Simulation summary

Within HISS, interstitial H near the interface of SiO$_2$ on Si$_{0.5}$Ge$_{0.5}$(001) strained to Si (d = 0.4 Å from interface 2 into a-SiO$_2$, bonding: 1 Si (q = +1), 1 Si (q = -1)) (remark: one site in one model; includes a wider rearrangement of the stack; its rebonding leaves an atom further out short of a bond; its depth differs with its charge; the same calculation in HSE06 missed its lab check) is found to have a thermodynamic charge-state transition energy (+1/0) from the valence band top of Si$_{0.5}$Ge$_{0.5}$ of 0.45 eV.